Computed values

1. As$_{2}$Ce$_{2}$O$_{2}$VZn (P-4m2): r2SCAN meta-GGA number of electrons in occupied 3d states per Zn atom 10, Zn 3d-band center vs. E$_{F}$ (occupied states) -8.14 eV, number of electrons in occupied 4s states per As atom 1.6, As 4s-band center vs. E$_{F}$ (occupied states) -11.70 eV, number of electrons in occupied 4p states per As atom 4.1, As 4p-band center vs. E$_{F}$ (occupied states) -3.47 eV
2. ErPdSn (Pnma): r2SCAN meta-GGA ratio of absorption cross-section to particle volume for a small sphere suspended in water at wavelengths of 400 to 700 nm 19 μm²/μm³, ratio of absorption cross-section to particle volume for a small sphere suspended in water at wavelengths of 700 to 1350 nm 7.4 μm²/μm³
3. CrCuPt$_{6}$ (P4/mmm): r2SCAN meta-GGA abs(m$_{spin}$) on Cr (SOC) 2.93 Bohr magnetons
4. FeO$_{5}$ScSr$_{2}$ (Cmc2$_{1}$): r2SCAN+U hull distance 49 meV per atom, density 4.91 g cm⁻³
5. ordered Mg$_{0.5}$Cd$_{0.5}$S (P-4m2): r2SCAN meta-GGA bulk modulus B 60 GPa
6. Ti2Ni2Cu2InGa (P-4m2): r2SCAN meta-GGA (remark: metallic, and in good metals electrons carry most of the heat) K/μ 2.72, longitudinal wave velocity 5.42 km/s, S-wave velocity V$_{S}$ 2.69 km/s, average sound velocity 3.02 km/s, Debye temperature 377 K, lower limit of lattice thermal conductivity 1.1 W m⁻¹ K⁻¹
7. TlCd2InCl8 (C2/m): HSE06 hybrid DFT calculated min. direct gap 3.89 eV, calculated fundamental gap including spin–orbit effects 3.58 eV, calculated lowest direct energy gap with spin–orbit effects 3.87 eV
8. Au$_{3}$Ba$_{2}$In$_{4}$Pt (P-4m2): r2SCAN meta-GGA N(E$_{F}$) with SOC 0.51 per eV per atom
9. CeCs$_{3}$F$_{9}$Rb$_{2}$ (P-3m1): r2SCAN shifted to the HSE06 gap n$_{⊥c}$ (λ = 589 nm) 1.46, refractive index n$_{c}$ at 589 nm 1.47
10. Ba$_{2}$O$_{8}$P$_{2}$Sr (R-3m): r2SCAN meta-GGA magnitude of C$_{Q}$(Sr) 63.0 MHz, max. NQR freq. (Sr) 10.5 MHz, EFG V$_{zz}$ (P) -1.03 ×10²¹ V/m², EFG asymmetry parameter η at the P site 0.00
11. MoNiPt (Imm2): r2SCAN meta-GGA ħω_p (intraband, unscreened) 5.33 eV, smallest principal value of unscreened ħω_p 3.83 eV, first (lowest) plasmon energy 12.66 eV, solar absorptance of an opaque sample 35 %, visible light transmittance of a 10 nm film 11 %, hyperbolic window width 0.00 eV
12. Co$_{3}$Ni$_{7}$ (Amm2): r2SCAN meta-GGA G 106 GPa, elastic modulus (E) 274 GPa, Poisson's ratio (μ) 0.29, density 9.21 g cm⁻³, modulus of hydrostatic compression 218 GPa, universal anisotropy index (5G_V/G$_{R}$ + K$_{V}$/K$_{R}$ − 6) 1.1